Relaxed structures from a DFT study of randomly placed Mo atoms on W sites in WC (P-6m2); 2.9 per 100 lattice sites, or 6% of the W sites

They can include metastable forms, forms that only their symmetry keeps from distorting, and reference structures, such as a clean host or a free molecule. Many lattices were held, and may come from another functional. Learned potentials proposed many of the starting structures, and made any amorphous part.

A periodic cell (102 C, 6 Mo and 96 W atoms), relaxed in PBEsol with the lattice free:
204
Lattice="8.691 0.0007 -8.479 5.7949 10.0351 5.6529 7.2421 -7.5253 8.4792" pbc="T T T"
W 8.691 -0.001 -5.653
W 10.14 2.51 -5.657
C 11.583 -3.348 -4.238
C 7.243 -0.837 -4.238
C 10.139 -0.836 -4.238
C 8.697 1.67 -4.243
C 11.587 1.674 -4.241
C 10.139 4.181 -4.241
W 10.138 -2.511 -2.826
Mo 13.037 -2.508 -2.826
W 2.897 0 -2.826
W 5.793 0.003 -2.827
W 8.692 0.003 -2.827
W 11.591 0.001 -2.827
Mo 7.242 2.509 -2.828
W 10.137 2.507 -2.829
W 13.037 2.509 -2.826
W 11.588 5.017 -2.826
W 13.037 7.527 -2.829
C 8.692 -3.338 -1.412
C 11.583 -3.341 -1.413
C 14.49 -3.347 -1.411
C 4.345 -0.835 -1.413
C 7.243 -0.837 -1.414
C 10.139 -0.837 -1.415
C 13.036 -0.83 -1.412
C 5.788 1.67 -1.412
C 8.695 1.67 -1.413
C 11.587 1.673 -1.415
C 14.485 1.673 -1.414
C 7.242 4.187 -1.413
C 10.138 4.181 -1.414
C 13.037 4.183 -1.411
C 11.589 6.691 -1.415
C 14.484 6.69 -1.413
C 13.037 9.199 -1.416
Mo 11.589 -5.017 0
W 14.485 -5.021 0.001
W 7.243 -2.509 0
W 10.143 -2.508 0
W 13.034 -2.509 -0.004
W 15.936 -2.508 0
W 2.898 0.003 0
W 5.794 -0.001 0
W 8.691 0 -0.001
W 11.588 0.001 -0.001
W 14.486 0.001 0
W 4.343 2.507 -0.001
W 7.242 2.509 -0.004
W 10.139 2.51 -0.001
W 13.037 2.509 0
W 15.934 2.51 0.001
W 5.793 5.017 0
W 8.691 5.018 0
W 11.588 5.019 0
W 14.486 5.018 0.004
W 10.14 7.526 0
W 13.037 7.527 -0.001
W 15.934 7.527 0.001
W 11.589 10.034 0
C 13.043 -5.855 1.416
C 15.927 -5.854 1.416
C 5.793 -3.344 1.416
C 8.692 -3.346 1.411
C 11.589 -3.338 1.412
C 14.484 -3.344 1.411
C 17.382 -3.337 1.415
C 1.448 -0.836 1.412
C 4.345 -0.837 1.415
C 7.243 -0.835 1.413
C 10.14 -0.836 1.413
C 13.037 -0.836 1.41
C 15.935 -0.835 1.413
C 2.902 1.67 1.414
C 5.794 1.674 1.41
C 8.69 1.674 1.411
C 11.589 1.674 1.414
C 14.485 1.675 1.414
C 17.383 1.675 1.415
C 4.345 4.182 1.413
C 7.242 4.181 1.412
C 10.14 4.182 1.414
C 13.031 4.179 1.412
C 15.941 4.181 1.415
C 8.691 6.691 1.415
C 11.589 6.691 1.414
C 14.486 6.697 1.413
C 10.141 9.199 1.414
W 8.691 -5.016 2.827
W 11.587 -5.016 2.822
W 14.484 -5.015 2.829
W 4.346 -2.509 2.831
W 7.244 -2.508 2.827
W 10.139 -2.508 2.826
W 13.036 -2.507 2.824
W 15.933 -2.507 2.826
W 2.896 0 2.826
W 5.795 0.001 2.826
W 8.691 0.001 2.826
W 11.589 0.001 2.827
W 14.485 0.002 2.826
W 17.385 -0.001 2.827
W 4.346 2.51 2.826
W 7.242 2.509 2.825
W 10.14 2.51 2.826
W 13.036 2.513 2.827
W 15.936 2.512 2.827
W 18.834 2.51 2.827
W 5.795 5.02 2.826
W 8.691 5.018 2.827
W 11.591 5.016 2.827
Mo 14.486 5.019 2.827
W 17.38 5.019 2.831
W 7.241 7.524 2.827
W 10.141 7.526 2.827
W 13.04 7.526 2.827
C 10.14 -5.851 4.24
C 13.03 -5.855 4.235
C 5.8 -3.347 4.238
C 8.691 -3.344 4.242
C 11.589 -3.345 4.238
C 14.484 -3.338 4.238
C 4.346 -0.83 4.239
C 7.243 -0.835 4.24
C 10.14 -0.835 4.24
C 13.037 -0.835 4.24
C 15.934 -0.835 4.24
C 18.825 -0.837 4.242
C 5.795 1.672 4.24
C 8.691 1.674 4.24
C 11.589 1.674 4.239
C 14.486 1.674 4.24
C 17.383 1.675 4.239
C 20.28 1.681 4.243
C 4.346 4.182 4.239
C 7.242 4.182 4.239
C 10.141 4.182 4.24
C 13.033 4.18 4.242
C 15.935 4.177 4.239
C 18.837 4.18 4.238
C 5.799 6.687 4.241
C 8.691 6.691 4.24
C 11.589 6.69 4.24
C 7.243 9.199 4.24
W 14.488 5.016 5.649
W 5.795 -5.013 5.654
W 8.691 -5.016 5.657
W 11.59 -5.018 5.651
W 7.24 -2.51 5.653
W 10.141 -2.508 5.653
W 13.039 -2.508 5.652
W 15.93 -2.509 5.652
W 5.791 0 5.653
W 8.691 0.001 5.653
W 11.589 0.001 5.655
W 14.485 0.001 5.653
W 17.382 0.002 5.653
W 7.243 2.51 5.653
W 10.14 2.509 5.654
W 13.038 2.509 5.653
W 15.933 2.513 5.653
W 18.832 2.514 5.653
W 5.794 5.017 5.655
W 8.692 5.018 5.654
W 11.589 5.019 5.654
W 7.243 7.527 5.654
W 10.14 7.527 5.655
C 7.236 -5.856 7.064
C 10.145 -5.855 7.064
C 8.69 -3.338 7.064
C 11.588 -3.345 7.065
C 7.242 -0.836 7.066
C 10.141 -0.836 7.069
C 13.036 -0.836 7.067
C 15.933 -0.836 7.065
C 8.692 1.673 7.066
C 11.589 1.673 7.069
C 14.486 1.674 7.066
C 17.383 1.674 7.066
C 7.242 4.182 7.069
C 10.141 4.182 7.067
C 13.04 4.183 7.064
C 15.928 4.18 7.065
C 8.693 6.691 7.069
W 7.241 -7.522 8.479
Mo 8.69 -5.017 8.479
W 10.137 -2.509 8.479
W 8.691 0.001 8.48
W 11.589 0.001 8.483
W 14.486 0.002 8.479
W 10.14 2.51 8.48
W 13.038 2.511 8.48
W 15.935 2.51 8.479
W 8.693 5.018 8.482
W 11.59 5.018 8.48
C 10.134 -0.839 9.891
C 13.041 -0.838 9.892
C 11.589 1.679 9.892
C 14.485 1.673 9.893
C 10.139 4.182 9.896
C 13.038 4.183 9.896
W 10.139 -2.505 11.306
Mo 11.588 0.001 11.306
W 13.035 2.509 11.306

A periodic cell (102 C, 6 Mo and 96 W atoms), relaxed in PBEsol with the lattice free:
204
Lattice="-5.7939 10.0358 -2.8258 -5.7931 0.0008 11.3043 10.1394 7.5273 5.6535" pbc="T T T"
C -4.344 9.206 -1.41
W -1.448 2.509 -0.001
W -2.898 5.017 0
W -4.346 7.526 -0.003
W -1.449 7.527 0.001
W -5.795 10.036 0
W -2.897 10.036 0.004
W -1.448 12.545 0.001
C 0 1.672 1.412
C -1.447 4.182 1.413
C 1.448 4.182 1.413
C -2.897 6.692 1.412
C 0 6.691 1.414
C -7.241 9.201 1.414
C -4.35 9.196 1.41
C -1.443 9.197 1.412
C 1.449 9.2 1.417
C -2.896 11.715 1.413
C 0 11.709 1.414
C 1.449 14.219 1.414
W -1.449 2.509 2.826
W 1.448 2.509 2.827
W -2.896 5.019 2.826
W 0 5.018 2.829
W 2.897 5.018 2.827
W -4.346 7.53 2.824
W -1.448 7.53 2.827
W 1.448 7.526 2.827
W 4.348 7.524 2.827
W -5.791 10.034 2.827
Mo -2.897 10.036 2.827
W -0.003 10.034 2.827
W 2.897 10.036 2.831
W -4.342 12.544 2.827
W -1.451 12.544 2.827
W 1.448 12.545 2.827
W 4.345 12.548 2.828
W 2.899 15.051 2.827
C -2.897 1.673 4.239
C 0.001 1.673 4.24
C -4.34 4.179 4.237
C -1.448 4.183 4.242
C 1.448 4.182 4.242
C 4.347 4.182 4.24
C -5.792 6.698 4.237
C -2.897 6.692 4.239
C 0.001 6.691 4.242
C 2.898 6.692 4.24
C 5.789 6.688 4.242
C -7.24 9.2 4.239
C -4.35 9.197 4.242
C -1.442 9.198 4.241
C 1.443 9.197 4.238
C 4.351 9.197 4.238
C 7.242 9.206 4.242
C -5.793 11.709 4.24
C -2.897 11.715 4.242
C 0.001 11.709 4.24
C 2.898 11.715 4.238
C 5.794 11.708 4.24
C -1.449 14.217 4.241
C 1.45 14.217 4.241
C 4.34 14.214 4.243
C 2.896 16.727 4.238
W 7.242 7.527 5.649
W -2.897 10.036 5.649
W -2.897 0 5.653
W -4.345 2.512 5.652
W -1.448 2.509 5.652
Mo -5.794 5.018 5.652
W -2.899 5.016 5.652
W 0 5.018 5.656
W 2.897 5.019 5.653
W 5.794 5.017 5.653
W -7.239 7.527 5.653
W -4.348 7.526 5.653
W -1.449 7.526 5.653
W 1.448 7.53 5.653
W 4.346 7.53 5.654
W -8.69 10.036 5.653
W -5.794 10.037 5.653
W 0.003 10.034 5.653
Mo 2.896 10.036 5.653
W 5.791 10.034 5.653
W -4.345 12.548 5.653
W -1.448 12.545 5.653
W 1.452 12.544 5.654
W 4.342 12.544 5.655
W 0 15.054 5.653
W 2.897 15.054 5.654
C -2.896 1.675 7.065
C -4.34 4.18 7.066
C -1.454 4.18 7.063
C 1.454 4.179 7.064
C -5.794 6.697 7.067
C -2.896 6.691 7.066
C 0.001 6.697 7.065
C 2.897 6.691 7.067
C 5.795 6.692 7.064
C -10.139 9.207 7.064
C -7.242 9.2 7.066
C -4.344 9.2 7.064
C -1.448 9.2 7.064
C 1.444 9.196 7.069
C 4.35 9.197 7.068
C 7.242 9.2 7.063
C -5.793 11.709 7.066
C -2.897 11.708 7.064
C 0.001 11.709 7.066
C 2.898 11.715 7.07
C 5.793 11.71 7.068
C -1.448 14.219 7.066
C 1.449 14.217 7.066
C 4.347 14.218 7.066
W -4.346 2.509 8.478
W -1.449 2.512 8.479
W -5.794 5.019 8.474
W -2.894 5.017 8.478
Mo 0 5.018 8.478
W 2.895 5.016 8.479
W -7.245 7.526 8.479
W -4.344 7.527 8.478
W -1.445 7.527 8.479
W 1.446 7.526 8.481
W 4.345 7.526 8.479
W 7.243 7.528 8.478
W -11.584 10.036 8.478
W -8.694 10.036 8.48
W -5.794 10.036 8.479
W -2.896 10.036 8.477
W 0 10.036 8.48
W 2.897 10.035 8.476
W 5.794 10.036 8.479
W -4.345 12.544 8.479
W -1.448 12.545 8.48
W 1.448 12.546 8.48
W 4.346 12.546 8.483
W 0 15.054 8.481
W 2.897 15.055 8.48
C -5.793 1.673 9.891
C -2.896 1.673 9.892
C -7.242 4.183 9.888
C -4.345 4.183 9.889
C -1.453 4.179 9.893
C 1.454 4.18 9.893
C -8.685 6.689 9.893
C -5.793 6.691 9.889
C -2.896 6.691 9.891
C 0.001 6.697 9.895
C 2.897 6.692 9.894
C 5.795 6.691 9.892
C -7.242 9.201 9.893
C -4.344 9.201 9.892
C -1.448 9.2 9.892
C 1.45 9.199 9.893
C 4.345 9.201 9.891
C -8.691 11.708 9.893
C -5.793 11.709 9.892
C -2.896 11.709 9.893
C 0.002 11.71 9.893
C 2.893 11.706 9.889
C -4.345 14.219 9.891
C -1.447 14.219 9.896
C 1.449 14.219 9.896
C 0 16.727 9.895
W -4.345 2.509 11.304
W -1.448 2.509 11.305
W -5.793 5.019 11.303
W -2.897 5.019 11.305
W 0.001 5.018 11.301
W 2.898 5.018 11.305
W -4.345 7.528 11.305
W -1.449 7.528 11.305
W 1.45 7.528 11.309
W 4.346 7.529 11.305
W -5.793 10.037 11.305
W -2.896 10.037 11.308
W 0 10.037 11.306
W 2.897 10.04 11.304
W -4.345 12.546 11.306
W -1.447 12.545 11.306
W 1.451 12.543 11.306
W -2.896 15.058 11.305
W 0.001 15.055 11.31
C -1.446 4.184 12.716
C -2.895 6.692 12.719
C -0.004 6.687 12.715
C 2.903 6.689 12.717
C -1.448 9.201 12.722
C 1.451 9.207 12.717
C 4.346 9.201 12.718
C -2.895 11.709 12.721
C 0.002 11.71 12.719
C 2.892 11.707 12.721
C -1.453 14.217 12.717
C 1.455 14.216 12.717
W 0 5.022 14.13
Mo 1.449 7.528 14.131
W 4.343 7.526 14.131
W 0.004 10.037 14.132
W 2.895 10.035 14.132
W 1.45 12.549 14.132
Mo 0 15.055 14.132
C 2.903 6.689 15.546

A periodic cell (102 C, 6 Mo and 96 W atoms), relaxed in PBEsol with the lattice free:
204
Lattice="-7.2437 7.5232 5.6531 -10.144 -7.5275 -2.8248 1.4455 -7.5238 11.3029" pbc="T T T"
C -10.146 -5.856 -1.41
C -7.247 -5.85 -1.411
W -10.148 -7.528 0.001
W -11.593 -5.02 0.005
W -8.695 -5.019 0.001
W -5.797 -5.019 0.001
W -7.245 -2.511 0.002
W -4.349 -2.507 0.001
C -8.696 -8.362 1.411
C -10.14 -5.859 1.412
C -7.248 -5.855 1.412
C -14.49 -3.348 1.415
C -11.594 -3.341 1.414
C -8.695 -3.346 1.416
C -5.795 -3.345 1.415
C -2.905 -3.347 1.412
C -10.143 -0.839 1.416
C -7.25 -0.841 1.413
C -4.348 -0.843 1.414
C -1.445 -0.833 1.412
W -8.696 -10.034 2.826
W -10.144 -7.525 2.826
W -7.247 -7.527 2.824
Mo -11.593 -5.02 2.826
W -8.698 -5.022 2.826
W -5.797 -5.018 2.826
W -2.899 -5.015 2.826
W -13.038 -2.51 2.828
W -10.146 -2.512 2.827
W -7.246 -2.508 2.827
W -4.344 -2.509 2.827
Mo -1.45 -2.51 2.825
Mo -14.49 -0.004 2.828
W -11.594 -0.005 2.828
W -8.691 -0.005 2.828
Mo -5.796 -0.002 2.828
W -2.897 -0.004 2.822
W -7.241 2.506 2.828
W -4.351 2.507 2.827
C -10.147 -10.869 4.237
C -11.595 -8.364 4.237
C -8.697 -8.361 4.239
C -5.799 -8.362 4.239
C -13.048 -5.859 4.241
C -10.14 -5.858 4.24
C -7.247 -5.854 4.238
C -4.348 -5.854 4.238
C -14.491 -3.349 4.24
C -11.594 -3.341 4.24
C -8.695 -3.347 4.238
C -5.796 -3.346 4.238
C -2.904 -3.348 4.239
C -15.945 -0.843 4.241
C -13.037 -0.843 4.241
C -10.144 -0.839 4.238
C -7.25 -0.841 4.242
C -4.342 -0.839 4.239
C -1.452 -0.83 4.237
C -11.593 1.669 4.24
C -8.694 1.67 4.239
C -5.795 1.676 4.243
C -2.904 1.667 4.234
C -10.141 4.179 4.243
C -7.245 4.18 4.242
W -11.594 -5.02 5.648
W -1.45 -2.508 5.647
W -14.491 -0.005 5.649
W -2.9 0.003 5.649
W -8.697 -10.034 5.653
W -5.799 -10.034 5.653
W -10.146 -7.528 5.652
W -7.247 -7.527 5.652
W -4.349 -7.526 5.653
W -14.495 -5.021 5.653
W -8.695 -5.018 5.652
W -5.797 -5.019 5.652
W -2.899 -5.018 5.652
W -15.941 -2.516 5.653
W -13.043 -2.513 5.653
W -10.143 -2.511 5.653
W -7.245 -2.512 5.652
W -4.348 -2.51 5.651
W -11.592 -0.003 5.653
W -8.695 -0.002 5.653
W -5.796 -0.002 5.652
W -10.142 2.505 5.654
W -7.246 2.506 5.653
W -4.343 2.505 5.652
W -8.691 5.017 5.657
W -5.795 5.018 5.653
W -7.243 7.519 5.654
C -8.699 -13.378 7.067
C -10.147 -10.871 7.067
C -7.249 -10.87 7.067
C -11.596 -8.363 7.065
C -8.697 -8.362 7.066
C -5.799 -8.362 7.066
C -2.9 -8.36 7.068
C -13.043 -5.855 7.063
C -10.146 -5.854 7.064
C -7.247 -5.854 7.066
C -4.349 -5.854 7.066
C -1.451 -5.853 7.067
C -14.492 -3.348 7.065
C -11.593 -3.348 7.064
C -8.694 -3.346 7.067
C -5.797 -3.346 7.066
C -2.899 -3.343 7.063
C -13.043 -0.839 7.064
C -10.143 -0.838 7.067
C -7.25 -0.84 7.063
C -4.343 -0.839 7.061
C -11.591 1.67 7.067
C -8.694 1.67 7.067
C -5.796 1.676 7.062
C -7.239 4.176 7.064
W -10.15 -12.544 8.481
W -7.247 -12.544 8.479
W -11.596 -10.035 8.479
W -8.698 -10.035 8.479
W -5.8 -10.034 8.479
W -13.044 -7.526 8.48
W -10.146 -7.526 8.478
W -7.247 -7.526 8.479
W -4.35 -7.525 8.481
W -1.451 -7.525 8.483
W -14.491 -5.02 8.479
W -11.594 -5.019 8.477
W -8.696 -5.018 8.479
W -5.797 -5.018 8.479
W -2.9 -5.017 8.478
W -0.002 -5.015 8.478
W -13.042 -2.511 8.478
W -10.144 -2.511 8.479
W -7.247 -2.507 8.478
W -4.347 -2.506 8.477
W -1.451 -2.508 8.475
W -11.592 -0.003 8.479
W -8.692 -0.004 8.479
Mo -5.797 -0.002 8.476
W -2.901 -0.003 8.477
W -7.241 2.508 8.477
C -10.147 -10.873 9.893
C -7.25 -10.871 9.891
C -4.351 -10.87 9.892
C -11.597 -8.361 9.894
C -8.698 -8.362 9.891
C -5.798 -8.361 9.895
C -2.907 -8.363 9.892
C -13.044 -5.855 9.894
C -10.146 -5.854 9.891
C -7.247 -5.854 9.892
C -4.349 -5.854 9.894
C -1.452 -5.846 9.89
C -14.492 -3.346 9.892
C -11.594 -3.346 9.892
C -8.695 -3.345 9.892
C -5.798 -3.344 9.891
C -2.901 -3.344 9.89
C -10.143 -0.838 9.892
C -7.251 -0.84 9.893
C -4.345 -0.839 9.892
C -8.694 1.67 9.89
C -5.798 1.677 9.892
C -7.24 4.175 9.892
W -11.597 -10.035 11.305
W -8.697 -10.035 11.304
W -13.044 -7.527 11.309
W -10.146 -7.526 11.305
W -7.248 -7.526 11.306
W -4.348 -7.528 11.309
Mo -1.452 -7.524 11.304
W -14.493 -5.019 11.306
W -11.594 -5.018 11.305
W -8.696 -5.018 11.305
W -5.799 -5.018 11.305
W -2.897 -5.017 11.304
W -10.145 -2.51 11.306
W -7.246 -2.51 11.306
W -4.349 -2.508 11.304
W -8.695 -0.001 11.307
W -5.798 0 11.301
W -7.246 2.507 11.304
C -14.5 -8.366 12.717
C -11.591 -8.366 12.717
C -10.146 -5.854 12.719
C -7.248 -5.854 12.719
C -13.044 -5.849 12.717
C -4.35 -5.847 12.716
C -1.452 -5.847 12.72
C -11.595 -3.347 12.719
C -8.697 -3.346 12.719
C -5.799 -3.346 12.718
C -2.901 -3.345 12.717
C -7.247 -0.836 12.718
C -4.349 -0.834 12.717
C -5.797 1.672 12.716
W -11.598 -5.02 14.132
W -8.697 -5.019 14.131
W -10.145 -2.51 14.132
W -7.247 -2.51 14.133
W -4.35 -2.509 14.13
W -5.798 0.001 14.129
C -7.241 -0.841 15.545
